When La2O3–HfO2 glass (37 mol% La2O3, 63 mol% HfO2) is calculated with r2SCAN+rVV10 (remark: a learned potential made the glass), the density is 7.439 g/cm³, the Young's modulus is 96.3 GPa, the mean coordination of the cations is 6.48, the mean bond length is 2.319 Å and the formation energy is -3.74 eV/atom.
We ran r²SCAN on amorphous W54Pt24Co17B5 (remark: a learned potential made the glass) and found that its density is 17.69 g/cm³, its mean coordination is 12.1, its mean bond length is 2.738 Å and its formation energy is 0.156 eV/atom.
When Al2O3 glass is calculated with r2SCAN+rVV10 (remark: a learned potential made the glass), the density is 3.172 g/cm³, the Young's modulus is 162 GPa, the mean coordination of the cations is 4.59, the mean bond length is 1.809 Å and the formation energy is -3.23 eV/atom.
We ran r2SCAN+rVV10 on amorphous Ge50Sb11Se20Te19 (remark: a learned potential made the glass) and found that its density is 5.250 g/cm³, its Young's modulus is 33.9 GPa, its mean coordination is 3.14, its mean bond length is 2.586 Å and its formation energy is 0.0200 eV/atom.
When Si0.85Sr0.15O0.7N0.76 glass is calculated with r2SCAN+rVV10 (remark: a learned potential made the glass), the density is 3.044 g/cm³, the Young's modulus is 124 GPa, the mean coordination of the cations is 4.46, the mean bond length is 1.934 Å and the formation energy is -1.99 eV/atom.
When In2O3–ZnO–MgO glass (65.3 mol% In2O3, 24.8 mol% ZnO, 9.9 mol% MgO) is calculated with r2SCAN+rVV10 (remark: a learned potential made the glass), the density is 6.452 g/cm³, the Young's modulus is 97.5 GPa, the mean coordination of the cations is 5.24, the mean bond length is 2.129 Å and the formation energy is -1.78 eV/atom.
When SnO2–Ga2O3–SiO2–In2O3 glass (55.9 mol% SnO2, 18.6 mol% Ga2O3, 19.9 mol% SiO2, 5.6 mol% In2O3) is calculated with r2SCAN+rVV10 (remark: a learned potential made the glass), the density is 5.515 g/cm³, the Young's modulus is 106 GPa, the mean coordination of the cations is 5.17, the mean bond length is 1.973 Å and the formation energy is -2.00 eV/atom.
When Si0.42Sr0.29Y0.29O0.92N0.43 glass is calculated with a learned potential, the density is 4.056 g/cm³, the number density is 68.55 atoms/nm³ and the mean coordination of the cations is 5.475.